{"formula": "VAu₂", "sg": "I4/mmm, #139", "xc": "r2SCAN meta-GGA", "remark": "not the ground state", "formation energy [eV/atom]": -0.1}
{"formula": "NbMoRuPt", "sg": "Ama2, #40", "xc": "SevenNet-0 (machine-learned potential)", "remark": "doubtful: the cell is unstable against strain in DFT", "shear modulus (Hill average) [GPa]": 43.96, "Young's modulus (Hill average) [GPa]": 124.5, "Poisson's ratio (Hill average)": 0.417, "longitudinal speed of sound in a polycrystal [km/s]": 4.923, "transverse speed of sound in a polycrystal [km/s]": 1.862, "elastic Debye temperature [K]": 250.2}
{"formula": "YScCu2", "sg": "P4/mmm", "xc": "PET-MAD-S 1.6 (machine-learned potential)", "bulk modulus [GPa]": 76}
{"formula": "Al₂IClBr₄", "sg": "P1, #1", "xc": "TASK", "electron effective mass [m_e]": 1.04}